Computed values

formula & space group & functional & remark & result \\
\hline
RbAgNd$_2$Se$_4$ & Cmcm, No. 63 & DFT (PBE) & 4f levels left out & theoretical lowest direct bandgap 1.39 eV \\
Hf2Ni2Bi & Cmmm & r2SCAN meta-GGA & - & mean atomic volume 18.1 A^3/atom \\